Computed values

compound  case  functional  remark  result
Si–Si bond cleavage by aqueous OH⁻ at the (100)-like SiF2-Si edge site of the H-terminated Si10 cage cluster  3 added explicit waters, c(etchant) = 1 mol/L, along the associative path  r2SCAN-D4/SMD//B3LYP-D4  this method missed its lab check; no saddle was found, so a constrained structure stands in for it  Gibbs free energy of the first transition state (Si-O bond formation and H transfer) relative to the separated reactants at 25 °C 39.0 kJ/mol; ΔG(TS2, Si–Si cleavage) vs. separated reactants at 25 °C -32.5 kJ/mol
aqueous cleavage of the Ge-Ge bond of GeH2(GeH3)-GeH3 (a cluster model of germanium) by HO2⁻ (keeping its O-O bond)  explicit solvation by 3 extra waters, 1 molar etchant, direct channel, not via an adduct  ωB97M-V/C-PCM//B3LYP-D4  this method missed its lab check; no saddle was found, so a constrained structure stands in for it; a structure keeps a stray imaginary mode  relative Gibbs free energy of TS1 (Ge-O bond making, Ge-Ge bond breaking, 25 °C, separated reactants = 0) 93.7 kJ/mol
Hf–O bond cleavage in Hf(OH)3-OHf(OH)3 (a cluster model of HfO2) by H2PO4⁻ in aqueous solution  3 additional explicit water molecules, 1 M etchant, pathway in which the metal first binds the incoming group  LC-ωPBE-D3(BJ)/SMD//B3LYP-D4  this method missed its lab check; in ωB97M-V/SMD it lies below a neighboring minimum, so is no barrier from that side; includes the metal's uptake of water; the metal may hold too few waters; forms with a further bridge, which can be much lower, were left out  Gibbs free energy of the first transition state (Hf-O bond formation) relative to the separated reactants at 25 °C -67.0 kJ/mol; G_rel of the 2nd TS (H transfer, 25 °C, reference: reactants at infinite separation) -81.9 kJ/mol
Ge–Si bond cleavage in GeH2(OH)-SiH3 (a cluster model of SiGe) by F⁻ in aqueous solution  3 added explicit waters, c(etchant) = 1 mol/L, along the associative path  LC-ωPBE-D3(BJ)/SMD//B3LYP-D4  this method missed its lab check; no saddle was found, so a constrained structure stands in for it  Gibbs free energy of the first transition state (Ge-F bond formation) relative to the separated reactants at 25 °C 67.8 kJ/mol; relative free energy of TS2 at 25 °C (Ge-Si cleavage, separated reactants taken as zero) 155.1 kJ/mol